DFT results

According to HSE06, a N–Sc defect pair (N(O)–Sc(Hf)) in monoclinic HfO2 (charge -1, spin 1/2, on the O site with 4 Hf at a mean 2.20 Å, about C1 symmetry, nucleus: O with 2 Hf at 2.04 to 2.10 Å and 1 Sc at 2.07 Å, 2.63 Å from the atom with the most spin, mean of 2 alike) (remark: this charge is never the stable one) has an isotropic ¹⁷O hyperfine coupling a of -14.2 MHz, an axial ¹⁷O hyperfine coupling b (A∥ = a + 2b) of -6.28 MHz, a net spin on the atom (in its Voronoi cell) of 0.036 electrons, a net s spin on the atom (in its PAW sphere) of 0.002 electrons and a net p spin on the atom (in its PAW sphere) of 0.030 electrons.
According to HSE06 ΔSCF on r2SCAN+rVV10 geometries, a Pt atom (in a molecule with no bond to the surface; bonded to 8 C) of intact adsorbed Pt(MeCp)Me3 on amorphous Al2O3 with 7.2 OH per nm² (coverage 0.90 per nm²) (remark: its lab check passed, but had no case like this; one small patch, and a learned potential made the glass; the surface is metastable, as it has a lower form; its calibration, in a metal, may not carry over; less sure for a transition metal in a compound) has a core-level Pt 4f7/2 binding energy (from the vacuum level of the adsorbate-free surface, calibrated to one measured line) of 78.39 eV.